DFT results

## InGa₆P₇ [Imm2], neutral point defect V_P (site 4 of 4), 28-atom supercell, referenced to the pure elements
r²SCAN results
formation enthalpy: 3.01 eV

## BaSrAl₄O₈ [Imm2], neutral point defect V_O (site 1 of 3), 28-atom supercell, referenced to the pure elements
HSE06 results
remark: doubtful: it includes the strain energy of another functional's geometry
formation enthalpy: 6.29 eV

## Mg₂ZnO₃ [Ama2], neutral point defect V_O (site 1 of 3), 24-atom supercell, referenced to the pure elements
PBEsol results
formation enthalpy: 4.67 eV

## Au₁₄CuGe [Amm2], neutral point defect V_Au (site 1 of 7), 32-atom supercell, referenced to the pure elements
r²SCAN+SOC results
remark: doubtful: it includes the strain energy of another functional's geometry
formation enthalpy: 0.53 eV

## PtNi₅Al₆ [Pmmm], neutral point defect V_Al (next to 6 Al and 8 Ni), 24-atom supercell, referenced to the pure elements
r²SCAN results
formation enthalpy: 2.85 eV

## ScRh4Ga3 [Pmmm], neutral Rh-on-Ga antisite (next to 4 Ga, 8 Rh and 2 Sc), 32-atom cell, from the pure elements
HSE06 results
remark: doubtful: it includes the strain energy of another functional's geometry
formation enthalpy: 1.78 eV

## Mg2Au4Sn [C2/m], neutral Au vacancy (next to 8 Au and 6 Mg), 42-atom cell, from the pure elements
SOGGA results
remark: doubtful: it includes the strain energy of another functional's geometry
formation enthalpy: 0.99 eV

## Sc3In2Al3N8 [P3m1], neutral N vacancy (next to 3 Al and 1 In), 48-atom cell, from the pure elements
PBEsol results
formation enthalpy: 3.90 eV

## Ti4Cu3O12 [Im-3], neutral O interstitial, 38-atom cell, from the pure elements
optB88-vdW results
remark: doubtful: it includes the strain energy of another functional's geometry
formation enthalpy: 1.64 eV

## NaBH₃ [P1̄], neutral point defect Bᵢ, 60-atom supercell, referenced to the pure elements
r²SCAN+D3(BJ)-ATM results
remark: doubtful: it includes the strain energy of another functional's geometry
formation enthalpy: 2.94 eV

## Nb₂MoAl₃N₆ [P3m1], neutral point defect Nb_Al (site 1 of 3), 48-atom supercell, referenced to the pure elements
PBEsol results
formation enthalpy: 0.59 eV

## Sc₂InAl₂N₅ [Imm2], neutral point defect In_Sc (site 2 of 2), 50-atom supercell, referenced to the pure elements
TM results
remark: doubtful: it includes the strain energy of another functional's geometry
formation enthalpy: 4.63 eV

## ordered Ta₀.₆Nb₀.₄C [Immm], neutral point defect V_C (site 1 of 3), 50-atom supercell, referenced to the pure elements
PBEsol results
formation enthalpy: 0.42 eV

## Y3NiIn5 [P31m], neutral Y vacancy, 27-atom cell, from the pure elements
r²SCAN results
formation enthalpy: 3.07 eV

## ordered ZnS₀.₇₅Te₀.₂₅ [Amm2], neutral point defect Znᵢ, 32-atom supercell, referenced to the pure elements
r²SCAN+D3(BJ)-ATM+SOC results
formation enthalpy: 2.62 eV

## Pd₇InSb₂As₂ [C2/m], neutral point defect V_Pd (6-fold site), 48-atom supercell, referenced to the pure elements
PBEsol results
formation enthalpy: 1.47 eV